HSE12 predicts that the (010) surface of indium titanium fluoride (InTiF5) in Imm2 (8.9 Å film) has a computed Eg of 3.0 eV.
DFT (LDA) predicts that V substituting for Ti (6-fold site) in Ti2Ni in Fd-3m (1 in 16) has a DOS near EF (about ±0.4 eV) of 1.511 states/eV per atom.
r2SCAN-L gives the (001) surface of Ra2GeO4 in I4/mmm (6.7 Å film) an ionization potential (IP) of 2.6 eV.
DFT (LDA) gives In incorporated on the Si sublattice in CrB-type yttrium monosilicide (1 in 16) (remark: doubtful: it includes the strain energy of another functional's geometry) a substitutional energy of 1.1 eV.
sX-LDA gives the (11-20) surface of francium lutetium sulfide (FrLuS2) in R-3m (4.0 Å film) a computed direct gap Eg,dir of 3.191 eV.
DFT (LDA) gives the (110) surface of germanium ditelluride in I-42d (12.4 Å film) (remark: doubtful: it includes the strain energy of another functional's geometry) a γ_surf of 0.4 J/m^2.
r2SCAN+SOC gives a neutral Pd antisite on the Au site (site 2 of 2) in intermetallic PdAu4Ag5 in P4/mmm (40-atom cell) a DOS near EF (about ±0.4 eV) of 0.306 states/eV per atom.
DFT-r2SCAN predicts that neutral interstitial H in manganese zinc oxide (MnZn2O3) in Cc (36-atom cell, from the pure elements) has a formation energy E_f of 1.4 eV.
DFT-PBEsol gives Ga substituting for Ge (site 2 of 3) in Ca2Cu3AlGe4 in P-4m2 (25% Ga) a DOS near EF (about ±0.4 eV) of 0.295 states/eV per atom.
HISS predicts that the (11-20) surface of chromium tungsten nitride (CrWN2) in R3m (4.3 Å film) (remark: not the ground state) has a highest spin magnetic moment among all atomic sites of 3.209 μ_B.
sX-LDA predicts that the (11-20) surface of magnesium lead selenide (MgPbSe2) in R3m (10.0 Å film) has an electron affinity (EA) of 3.3 eV.
DFT (LDA) gives Ti2Pt2Pd in P4/mbm a DOS near EF (about ±0.4 eV) of 0.783 states/eV per atom.
MS0 gives the (0001) surface of Ru3Co in P63/mmc (8.3 Å film) (remark: doubtful: it includes the strain energy of another functional's geometry) a γ_surf of 2.9 J/m^2.
optB86b-vdW predicts that a neutral vacant F site in rubidium lithium palladium fluoride (RbLiPdF6) in P312 (27-atom cell, from the pure elements) (remark: doubtful: it includes the strain energy of another functional's geometry) has a formation energy E_f of 2.8 eV.
r2SCAN+SOC predicts that calcium rhodium arsenide (Ca2Rh3As) in R-3m has a DOS near EF (about ±0.4 eV) of 0.512 states/eV per atom.
PET-OMat-S (machine-learned potential) gives the (100) surface of CsAlCl4 in Pnma (11.6 Å film) a γ_surf of 0.1 J/m^2.
DFT-r2SCAN gives a neutral Mg-on-Ga antisite (site 2 of 2) in Mg2Ga in P31m (54-atom cell) (remark: doubtful: the cells may differ in a second way, such as a distortion that only some of them made, so their differences needn't come from the stated change) a DOS near EF (about ±0.4 eV) of 0.312 states/eV per atom.
DFT-PBEsol predicts that a slab model of the (001) surface of intermetallic Mg2Pd2Ga3 (about 12 Å thick (on the ordered crystal's own axes)) has a DOS near EF (about ±0.2 eV) of 0.359 states/eV per atom.
DFT-HSE06 predicts that InSbS3Se in P1 has a V/N of 31 Å3/atom.
LDA+SOC predicts that a neutral vacant Hf site in intermetallic HfIr2Zn in Fm-3m (32-atom cell, from the pure elements) (remark: doubtful: it includes the strain energy of another functional's geometry) has a formation energy E_f of 5.8 eV.
DFT-HSE06 gives the (101) surface of intermetallic Mg4ZrAg5 in P4/mmm (12.4 Å film) a computed Eg of 0.0 eV.
HSE03+SOC gives the (10-10) surface of zirconium nickel gallium antimonide (Zr2Ni4GaSb) in P-3m1 (7.1 Å film) (remark: doubtful: it includes the strain energy of another functional's geometry) a γ_surf of 2.2 J/m^2.
DFT-PBEsol gives Sn incorporated on the Ge sublattice (site 2 of 3) in calcium metagermanate wollastonite (1 in 6) a substitutional energy of 1.5 eV.
r2SCAN+D3(BJ)-ATM gives the (11-20) surface of lithium barium strontium antimonide (Li2BaSrSb2) in P-3m1 (12.1 Å film) an electron affinity (EA) of 2.4 eV.